Calculated properties

We ran DFT-r2SCAN on an O atom (bonded to 3 In and 1 Zn; 3.10 Å from the defect) at an O vacancy holding one H (charge +1; as H on metal; the missing O was bonded to 1 In, 1 Ga and 1 Zn; nearest metals Ga at 1.5 Å, Zn at 2.4 Å, In at 3.3 Å, Zn at 3.4 Å and Zn at 3.4 Å) in low-density a-InGaZnO₄ (ρ = 5.24 g/cm³) (remark: such values missed their lab check; a learned potential made the glass) and found that its quadrupole coupling C_Q of ¹⁷O is 5.11 MHz and its field-gradient asymmetry η is 0.34.